Calculated properties

Cd3NpO6 (R-3, no. 148) was studied in r2SCAN+U, where its number of electrons in occupied 4d states per Cd atom equals 9.9, its occupied Cd 4d band centre relative to the VBM equals -6.38 eV, its number of electrons in occupied 6d states per Np atom equals 1.7, its occupied Np 6d band centre relative to the VBM equals -3.39 eV, its number of electrons in occupied 5f states per Np atom equals 3.6 and its occupied Np 5f band centre relative to the VBM equals -1.31 eV.

MnNi5Pt6 (Cmmm, no. 65) was studied in r²SCAN, where its number of electrons in occupied 3d states per Mn atom equals 5.5, its DOS-weighted average of E − EF over occupied Mn 3d states equals -2.78 eV, its number of electrons in occupied 3d states per Ni atom equals 8.7, its DOS-weighted average of E − EF over occupied Ni 3d states equals -2.09 eV, its number of electrons in occupied 5d states per Pt atom equals 9.0 and its DOS-weighted average of E − EF over occupied Pt 5d states equals -3.65 eV.

Within r²SCAN, AcAmB12 (P4/mmm, no. 123) is found to have a number of electrons in occupied 5f states per Am atom of 6.8, a DOS-weighted average of E − EF over occupied Am 5f states of -0.69 eV, a number of electrons in occupied 2p states per B atom of 2.4 and a DOS-weighted average of E − EF over occupied B 2p states of -5.63 eV.

C9H19NO7 (P1, no. 1) was studied in r2SCAN+rVV10, where its number of electrons in occupied 2p states per N atom equals 2.6 and its occupied N 2p band centre relative to the VBM equals -5.78 eV.

RhRuTaO6 (P4_2nm, no. 102) was studied in r²SCAN, where its number of electrons in occupied 4d states per Rh atom equals 7.2, its occupied Rh 4d band centre relative to the VBM equals -2.68 eV, its number of electrons in occupied 4d states per Ru atom equals 5.9, its occupied Ru 4d band centre relative to the VBM equals -3.35 eV, its number of electrons in occupied 5d states per Ta atom equals 2.3 and its occupied Ta 5d band centre relative to the VBM equals -5.45 eV.

Zr4AlGe (I422, no. 97) was studied in r²SCAN, where its number of electrons in occupied 4d states per Zr atom equals 3.1, its DOS-weighted average of E − EF over occupied Zr 4d states equals -1.18 eV, its number of electrons in occupied 3p states per Al atom equals 2.3, its DOS-weighted average of E − EF over occupied Al 3p states equals -2.05 eV, its number of electrons in occupied 4s states per Ge atom equals 1.3 and its DOS-weighted average of E − EF over occupied Ge 4s states equals -8.81 eV.

Within r2SCAN+rVV10, RbTl2InCl4 (P2/m, no. 10) is found to have a number of electrons in occupied 4p states per Rb atom of 6.0, an occupied Rb 4p band centre relative to the VBM of -10.23 eV, a number of electrons in occupied 6s states per Tl atom of 1.9, an occupied Tl 6s band centre relative to the VBM of -4.13 eV, a number of electrons in occupied 6p states per Tl atom of 0.7 and a number of electrons in occupied 5s states per In atom of 1.9.

Within r2SCAN+rVV10, C16H14CaN2O4 (C2/c, no. 15) is found to have a number of electrons in occupied 2p states per C atom of 2.7, an occupied C 2p band centre relative to the VBM of -4.93 eV, a number of electrons in occupied 2p states per O atom of 4.8, an occupied O 2p band centre relative to the VBM of -2.68 eV, a number of electrons in occupied 2p states per N atom of 3.6 and an occupied N 2p band centre relative to the VBM of -3.76 eV.